LaAuBi₂ in P4/nmm (element: Au) was studied in r2SCAN, where its average Au 4f7/2 screening shift equals 0.20 eV.
Within r2SCAN, NdAuAs₂ in Pnma (element: Au) is found to have an average Au 4f7/2 screening shift of 0.20 eV.